Computed values

At the r2SCAN level, aluminum incorporated on the nickel sublattice (site 5 of 5) in monoclinic Fe3 Mn4 Ni5 [Cm] (1 in 15) (remark: not the ground state) shows a cell parameter a of 8.286 Å, a unit-cell edge length b of 3.571 Å, a lattice constant c of 10.50 Å, an average of the 12 shortest interatomic distances from the doping site of 2.587 Å and an atomic volume change ΔΩ/Ω0 of 0.363 %.
According to r2SCAN, chlorine incorporated on the selenium sublattice in trigonal Mg1 Pb2 S2 Se1 [P3m1] (1 in 4) has a cell parameter a of 4.012 Å, a lattice constant c of 10.52 Å, an average of the 6 shortest interatomic distances from the doping site of 2.979 Å and an atomic volume change ΔΩ/Ω0 of -0.490 %.
According to r2SCAN, Se substituting for P in K2AuP [Cmcm] (1 in 8) has a cell parameter a of 9.747 Å, a unit-cell edge length b of 7.512 Å, a lattice constant c of 6.138 Å, an average of the 2 shortest interatomic distances from the doping site of 2.733 Å and an atomic volume change ΔΩ/Ω0 of 0.131 %.
According to r2SCAN, gallium incorporated on the silicon sublattice in chalcopyrite ZnSiAs2 (12.5% Ga) has a cell parameter a of 5.590 Å, a lattice constant c of 11.05 Å, an average of the 4 shortest interatomic distances from the doping site of 2.435 Å and an atomic volume change ΔΩ/Ω0 of 0.533 %.
At the r2SCAN level, orthorhombic Ag3 Pt13 [Amm2] shows a cell parameter a of 7.967 Å, a unit-cell edge length b of 7.940 Å and a lattice constant c of 7.872 Å.
At the r2SCAN level, germanium incorporated on the lead sublattice (site 2 of 2) in rhombohedral Ac1 Fe1 O6 Pb2 [R3] (1 in 6) shows a cell parameter a of 5.586 Å, a lattice constant c of 17.18 Å, an average of the 6 shortest interatomic distances from the doping site of 2.688 Å and an atomic volume change ΔΩ/Ω0 of 1.979 %.
According to r2SCAN, orthorhombic Ga3 Ge1 Sr4 [Pmm2] has a cell parameter a of 4.358 Å, a unit-cell edge length b of 4.749 Å and a lattice constant c of 11.83 Å.
According to r2SCAN, iodine incorporated on the selenium sublattice (site 2 of 3) in monoclinic Hf1 S5 Se3 Sn3 [Cm] (1 in 6) has a cell parameter a of 12.90 Å, a unit-cell edge length b of 7.699 Å, a lattice constant c of 7.481 Å, an average of the 3 shortest interatomic distances from the doping site of 3.022 Å and an atomic volume change ΔΩ/Ω0 of 2.308 %.
According to r2SCAN, vanadium incorporated on the copper sublattice in chalcopyrite CuGaTe2 (1 in 10) has a cell parameter a of 6.078 Å, a lattice constant c of 11.99 Å, an average of the 4 shortest interatomic distances from the doping site of 2.694 Å and an atomic volume change ΔΩ/Ω0 of 1.331 %.
At the r2SCAN level, rhombohedral C3 Ta3 W1 [R3m] shows a cell parameter a of 3.087 Å, a lattice constant c of 30.56 Å, a crystallographic density Dx of 15.07 g/cm^3, a ⟨dNN⟩ of 2.183 Å and a minimum atomic pair distance r_min of 2.168 Å.
According to r²SCAN+D3(BJ), Sb substituting for S (site 7 of 10) in HfZr3NbS10 [P3m1] (1 in 30) has a cell parameter a of 3.612 Å, a lattice constant c of 29.16 Å, an average of the 3 shortest interatomic distances from the doping site of 2.903 Å and an atomic volume change ΔΩ/Ω0 of 0.366 %.
According to r2SCAN, monoclinic Cu4 W1 [Pm] has a cell parameter a of 6.258 Å, a unit-cell edge length b of 3.948 Å and a lattice constant c of 8.392 Å.